When mercury indium telluride (HgIn2Te4) (space group Pmn21) (temperature: 300) is calculated with Boltzmann equation in PET-MAD, on a structure that the potential relaxed and DFT didn't, the wave-like tunneling fraction of κL at 300 K from the Boltzmann transport equation with a machine learning potential is 3.10 %, the relative contribution of four-phonon processes to the scattering of heat-carrying modes at 300 K, from the Boltzmann transport equation with a machine-learned potential is 13.6 %, the MLIP-BTE mean free path Λ50 at 50% thermal conductivity accumulation at 300 K is 70.2 nm, the phonon thermal conductivity along a at 300 K from the BTE with MLIP force constants is 1.89 W/m-K, the κph,b (300 K, MLIP + BTE) is 1.17 W/m-K and the phonon thermal conductivity along the c axis at 300 K from the BTE with an ML potential is 1.74 W/m-K.